Calculated properties

Formula	Space group	Method	Result
thallium(III) bromide	C2/m	r²SCAN+rVV10	distance between the nearest thallium and bromine atoms 2.76 Å
SrRuGe	P4/nmm	r²SCAN+rVV10	distance between the nearest ruthenium and germanium atoms 2.49 Å; distance between the nearest strontium and ruthenium atoms 3.13 Å
HfZr5N5	C2/m	r2SCAN	distance between the nearest hafnium and nitrogen atoms 2.22 Å; distance between the nearest zirconium and nitrogen atoms 2.24 Å
MgSn2O3	Pnma	r2SCAN	distance between the nearest magnesium and oxygen atoms 1.99 Å; distance between the nearest tin and oxygen atoms 2.09 Å
NiAsO2	P2/c	r2SCAN	distance between the nearest arsenic and oxygen atoms 1.85 Å; distance between the nearest nickel and oxygen atoms 2.04 Å
SrV3O8	C2/m	r²SCAN+U	distance between the nearest vanadium and oxygen atoms 1.65 Å; distance between the nearest strontium and oxygen atoms 2.56 Å
orthorhombic cadmium diphosphide	-	r2SCAN	distance between nearest phosphorus atoms 2.17 Å; distance between the nearest cadmium and phosphorus atoms 2.55 Å
CaCu3Sn4O12	Im-3	r2SCAN	distance between the nearest copper and oxygen atoms 1.97 Å; distance between the nearest tin and oxygen atoms 2.06 Å; distance between the nearest calcium and oxygen atoms 2.70 Å
In(SeH)Se	Pc	r²SCAN+rVV10	distance between the nearest hydrogen and selenium atoms 1.48 Å; distance between the nearest indium and selenium atoms 2.53 Å
Ba5In4Te4S7	Imm2	r²SCAN+rVV10	distance between the nearest indium and sulfur atoms 2.43 Å; distance between the nearest indium and tellurium atoms 2.80 Å; distance between the nearest barium and sulfur atoms 3.11 Å
RhBO3	R-3c	r2SCAN	distance between the nearest boron and oxygen atoms 1.37 Å; distance between the nearest rhodium and oxygen atoms 2.04 Å
Cd3Se2S	Cc	r²SCAN+rVV10	distance between the nearest cadmium and sulfur atoms 2.54 Å; distance between the nearest cadmium and selenium atoms 2.63 Å